First-principles data

Calculations on the ligand transfer F* + CH3COOH → CH3COO* + HF, which hands CH3COO to a top Hf atom (originally bonded to 5 F and 3 O) on fluorinated (1̄11) facet of m-HfO₂ carrying 18.3 F per square nanometre (A = 1.31 nm² per surface cell) with rev-vdW-DF2//r2SCAN+rVV10 (remark: not checked against measurements; other bonds change too; the ligand ends on another atom; the starting site has a lower form; the surface is metastable, as it has a lower form) yield a reaction energy (from the separated reactants to the separated products) of -0.49 eV.
With rev-vdW-DF2, we obtain for O₂(ads) → 2 O(ads) on Rh(100) (remark: not checked against measurements) a reaction energy (each species adsorbed separately) of -2.43 eV.